| compound | system | method | remark | net Bader charge of the reacting O atom at the TS [e] | net Bader charge of the reacting Si atom at the TS [e] | net Bader charge of the reacting Hf atom at the TS [e] | net Bader charge of the reacting Cl atom at the TS [e] |
|---|---|---|---|---|---|---|---|
| amorphous SiO2 surface with an OH density of 4.1 nm⁻² | reaction O-[C5H13O2Si]* + HfCl4 → O-HfCl3* + [C5H13O2Si]Cl at a full inhibitor layer of trimethoxy(propyl)silane (bound by Si(nPr)(OMe)3 + H* → SiC5H13O2* + CH4O; 2.8 per nm²), less one molecule per cell,, A = 1.45 nm² per cell | r2SCAN+rVV10 | an unconfirmed saddle; one patch of a glass that a learned potential made; the slab has a lower form | -1.62 | 3.10 | 2.54 | -0.70 |